Calculations on Ir$_{3}$Fe [R$\bar{3}$m, no. 166] with MACE-MPA-0 (machine-learned potential) yield a V/N of 14.0 Å³/atom.
Calculations on ordered AgGa$_{1.5}$Al$_{1.5}$ [R32, no. 155] with PET-OMAD-S (machine-learned potential) yield a V/N of 16.9 Å³/atom.
With HSE06 hybrid DFT, we obtain for ordered IrBiSe$_{0.5}$S$_{0.5}$ [P2$_{1}$, no. 4] a V/N of 20.1 Å³/atom.
Calculations on ordered In$_{0.25}$Al$_{0.75}$P$_{0.25}$Sb$_{0.75}$ [Pmm2, no. 25] with DFT (PBEsol) yield a V/N of 27.9 Å³/atom.
Calculations on ordered Ba$_{2}$Si$_{0.5}$Ge$_{0.5}$ [R$\bar{3}$m, no. 166] with DFT-LDA yield a V/N of 38.7 Å³/atom.
Calculations on AgLaOSe [P4/nmm, no. 129] (-1% axial strain in the [001] direction) with vdW-DF2 yield a lowest Γ-point phonon frequency excluding acoustic modes (imaginary reported as negative) of 22.35 cm⁻¹.
Calculations on ordered Ta$_{0.5}$Nb$_{0.5}$N [Pmc2$_{1}$, no. 26] with PET-OMAD-S (machine-learned potential) yield a bulk modulus of 232 GPa.
Calculations on Cu$_{2}$NiSi [I4/mmm, no. 139] with HSE06 hybrid DFT (remark: without LO-TO splitting) yield an ω$_{max}$(Γ) of 270 cm⁻¹.
With r2SCAN0, we obtain for ordered GaAs$_{0.8}$Sb$_{0.2}$ [I$\bar{4}$, no. 82] (same cell size and shape as In$_{5}$As$_{4}$Sb) (remark: doubtful: the run may have ended in a false, metastable or unconverged electronic or spin state) a calculated band gap of 0.41 eV.
Calculations on Pt$_{2}$Na$_{2}$P$_{2}$SO$_{7}$ [Cm, no. 8] with DFT (PBEsol) yield a heat of formation of -1.46 eV/atom.
With v2-sregTM, we obtain for Ca$_{5}$SrO$_{6}$ [C2/m, no. 12] a calculated band gap of 3.60 eV.
Calculations on Cu$_{3}$RhTi$_{4}$ [P4mm, no. 99] with rMS-RPBEl yield an average DOS within approximately ±0.2 eV of the Fermi level of 0.673 states/eV per atom.
Calculations on LuYBa$_{2}$O$_{5}$ [P1, no. 1] with DFT (PBEsol) (remark: doubtful) yield a hole effective mass (harmonic mean over directions) of 0.907 m0.
Calculations on CuWHf [P4/nmm, no. 129] with r2SCAN meta-GGA yield a lowest Γ-point phonon frequency excluding acoustic modes (imaginary reported as negative) of 74.77 cm⁻¹.
With DFT (PBEsol), we obtain for AlBNP [Pmc2$_{1}$, no. 26] (biaxially strained by -1.5% in the (100) plane) (remark: without LO-TO splitting) an ω$_{max}$(Γ) of 916 cm⁻¹.
Calculations on Rb$_{2}$CsP [Fm$\bar{3}$m, no. 225] with HSE12s yield a V/N of 37.3 Å³/atom.
With DFT (PBEsol), we obtain for BaSrInRh3O8 [R3m] an electron effective mass of 1.59 m0.
With DFT-LDA, we obtain for SnHf$_{2}$S$_{6}$ [P$\bar{3}$m1, no. 164] (pressure: 1.5 GPa) a V/N of 20.4 Å³/atom.
With PET-OMAD-S (machine-learned potential), we obtain for ordered In$_{0.25}$Ga$_{0.5}$Al$_{0.25}$As [Cm, no. 8] a heat of formation of -0.30 eV/atom.
Calculations on VCrIr3Mn3 [P-6m2] with HSE06 hybrid DFT (remark: doubtful: a missing or small moment may come from starting with too little spin, or none; without LO-TO splitting) yield an ω$_{max}$(Γ) of 269 cm⁻¹.
Calculations on W$_{3}$MnB$_{8}$ [Fmmm, no. 69] with MACE-MPA-0 (machine-learned potential) (remark: not the ground state) yield a VRH shear modulus G of 150.6 GPa, an aggregate Young's modulus Y (VRH) of 367.7 GPa, an ω$_{max}$(Γ) of the simulation cell of 905.9 cm⁻¹, a Poisson's ratio (Voigt–Reuss–Hill average) of 0.221, a polycrystalline longitudinal sound velocity of 6.107 km/s and a shear sound speed (polycrystalline) of 3.656 km/s.
With PET-OMAD-S (machine-learned potential), we obtain for WHg$_{3}$N$_{4}$ [I$\bar{4}$2m, no. 121] a heat of formation of 0.42 eV/atom.
Calculations on MoW$_{4}$NbC$_{6}$ [P$\bar{6}$m2, no. 187] with PET-OMat-S (machine-learned potential) yield a VRH shear modulus G of 235.1 GPa, an aggregate Young's modulus Y (VRH) of 576.5 GPa, a C11 of 637.2 GPa, a C12 of 192.9 GPa, a C13 of 165.4 GPa and a C33 of 855.6 GPa.
Calculations on ordered In$_{0.25}$Al$_{0.75}$As$_{0.5}$Sb$_{0.5}$ [R3m, no. 160] with r2SCAN meta-GGA yield a V/N of 27.5 Å³/atom.
With EAM (force field), we obtain for PbCoTi$_{2}$ [F$\bar{4}$3m, no. 216] a VRH shear modulus G of 13.46 GPa, an aggregate Young's modulus Y (VRH) of 38.90 GPa, a C11 of 125.1 GPa, a C12 of 113.4 GPa, a C44 of 23.30 GPa and a Poisson's ratio (Voigt–Reuss–Hill average) of 0.445.
Calculations on LaYAl2In2 [P-3m1] with r2SCAN meta-GGA yield a bulk modulus of 66 GPa.
With r2SCAN meta-GGA, we obtain for Ni$_{3}$Rh$_{2}$ [Immm, no. 71] (biaxially strained by -0.5% in the (100) plane) a distance from Ni to its farthest first-shell neighbor of 2.616 angstrom and an out-of-plane strain ε$_{⊥}$ for the (100) orientation of 0.362 %.
With rMS-RPBEl, we obtain for Ni$_{2}$Cu$_{3}$Ru [P3m1, no. 156] an average DOS within approximately ±0.2 eV of the Fermi level of 0.911 states/eV per atom, an electron spin polarization in an energy window around E$_{F}$ of -31.90 % and a maximum spin magnetic moment on a single atom of 0.715 μB.
Calculations on Pt$_{2}$Si [P4/nmm, no. 129] with r2SCAN meta-GGA (remark: doubtful: the average over energy may be far from the value at the Fermi level itself, and can even change the other way) yield an average DOS within approximately ±0.2 eV of the Fermi level of 0.212 states/eV per atom.
Calculations on B1 AlN (-3% (110) biaxial strain, out-of-plane dimension fixed) with GW (G₀W₀@LDA) yield a calculated band gap of 6.00 eV. Experimentally, unstrained AlN (P63mc) has a band gap of 6.23 eV (300 K).
With DFT (PBEsol), we obtain for β-Ge3N4 [P63/m] (-2% biaxial strain in the (10-10) plane) an energy relative to the unstrained structure of 10.85 meV/atom and a half-trace of the in-plane stress tensor (compression negative) of -7.142 GPa.
With rVV10, we obtain for orthorhombic CuTe (biaxially strained by +1.5% in the (001) plane) a lowest Γ-point phonon frequency excluding acoustic modes (imaginary reported as negative) of 66.80 cm⁻¹.